Computed values

1. pristine Ir(111), ordered monolayer of the alcohol C10H5F17O (R-OH → RO* + ½ H2, R = 1H,1H,2H,2H-perfluorodecyl), 1-molecule cell, 2.62 molecules/nm²: rev-vdW-DF2 number of gauche defects in the chains 0 per cell, average number of bonds between adsorbate and surface, N$_b$ 2 per molecule, avg. bond length, adsorbate O to substrate Ir 2.17 Å
2. bare θ-TaN(0001), ending in Ta, ordered monolayer of the carboxylic acid C5H10O2 (R-COOH → RCOO* + ½ H2, R = butyl), 3.84 molecules per nm², 2 per cell: rev-vdW-DF2 (remark: a carboxylate has bent over, and binds through its carbon too) number of gauche defects in the chains 0 per cell, average number of bonds between adsorbate and surface, N$_b$ 9 per molecule, avg. bond length, adsorbate O to substrate Ta 2.26 Å, avg. bond length, adsorbate C to substrate Ta 2.48 Å
3. 4H-SiC(0001) surface with 1 ML OH (one per outermost Si atom), ordered monolayer of the silanetriol C11H26O3Si (O-H* + R-Si(OH)3 → O-Si(OH)2R* + H2O, R = undecyl), 2-molecule cell, 3.49 molecules/nm²: rev-vdW-DF2 (remark: on the hexagonally stacked one of this polytype's two terraces; the silanes aren't cross-linked) number of gauche defects in the chains 0 per cell, average number of bonds between adsorbate and surface, N$_b$ 1 per molecule, avg. bond length, adsorbate Si to substrate O 1.65 Å
4. bare TiN(100), ordered monolayer of the thiol C11H22S (R-SH → RS* + ½ H2, R = undec-10-enyl), 3.74 molecules per nm², 1 per cell: rev-vdW-DF2 number of gauche defects in the chains 0 per cell, average number of bonds between adsorbate and surface, N$_b$ 2 per molecule, avg. bond length, adsorbate S to substrate Ti 2.63 Å
5. pristine (10$\bar{1}$0) face of AlN, ordered monolayer of the carboxylic acid C12H24O2 (R-COOH → RCOO* + H*, R = undecyl, H* on a surface anion), 1-molecule cell, 3.24 molecules/nm²: rev-vdW-DF2 number of gauche defects in the chains 0 per cell, average number of bonds between adsorbate and surface, N$_b$ 2 per molecule, avg. bond length, adsorbate O to substrate Al 1.89 Å
6. bare rutile TiO2(110), ordered monolayer of the carboxylic acid C9H18O2 (R-COOH → RCOO* + H*, R = octyl, H* on a surface anion), 3.49 molecules per nm², 2 per cell: rev-vdW-DF2 (remark: sensitive to the slab's thickness) number of gauche defects in the chains 0 per cell, average number of bonds between adsorbate and surface, N$_b$ 1.5 per molecule, avg. bond length, adsorbate O to substrate Ti 2.07 Å
7. pristine Co(0001), ordered monolayer of the carboxylic acid C7H5F9O2 (R-COOH → RCOO* + ½ H2, R = 1H,1H,2H,2H-perfluorohexyl), 2-molecule cell, 3.81 molecules/nm²: rev-vdW-DF2 number of gauche defects in the chains 0 per cell, average number of bonds between adsorbate and surface, N$_b$ 2 per molecule, avg. bond length, adsorbate O to substrate Co 1.97 Å
8. pristine Al(111), ordered monolayer of the carboxylic acid C12H22O2 (R-COOH → RCOO* + ½ H2, R = undec-10-enyl), 1-molecule cell, 3.63 molecules/nm²: rev-vdW-DF2 number of gauche defects in the chains 0 per cell, average number of bonds between adsorbate and surface, N$_b$ 2 per molecule, avg. bond length, adsorbate O to substrate Al 1.92 Å
9. hydroxylated monoclinic ZrO$_2$($\bar{1}$11) with 4.5 bridging OH per nm², ordered monolayer of the aminosilane C22H49NSi (O-H* + R-SiMe2(NMe2) → O-SiMe2R* + HNMe2, R = octadecyl), 1-molecule cell, 2.25 molecules/nm²: rev-vdW-DF2 (remark: includes a rearrangement of the surface) number of gauche defects in the chains 0 per cell, average number of bonds between adsorbate and surface, N$_b$ 1 per molecule, adsorbate–substrate bond distance r(Si–O) 1.66 Å
10. pristine Rh(111), ordered monolayer of the alcohol C8H18O (R-OH → RO* + ½ H2, R = octyl), 1-molecule cell, 5.36 molecules/nm²: rev-vdW-DF2 number of gauche defects in the chains 0 per cell, average number of bonds between adsorbate and surface, N$_b$ 2 per molecule, avg. bond length, adsorbate O to substrate Rh 2.12 Å
11. pristine Ni(111), ordered monolayer of the phosphonic acid C10H6F17O3P (R-PO(OH)2 → RPO3H* + ½ H2, R = 1H,1H,2H,2H-perfluorodecyl), 1-molecule cell, 2.4 molecules/nm²: rev-vdW-DF2 number of gauche defects in the chains 0 per cell, average number of bonds between adsorbate and surface, N$_b$ 2 per molecule, avg. bond length, adsorbate O to substrate Ni 1.97 Å
12. pristine Pt(111), ordered monolayer of the carboxylic acid C7H5F9O2 (R-COOH → RCOO* + ½ H2, R = 1H,1H,2H,2H-perfluorohexyl), 1-molecule cell, 3.75 molecules/nm²: rev-vdW-DF2 number of gauche defects in the chains 0 per cell, average number of bonds between adsorbate and surface, N$_b$ 2 per molecule, avg. bond length, adsorbate O to substrate Pt 2.13 Å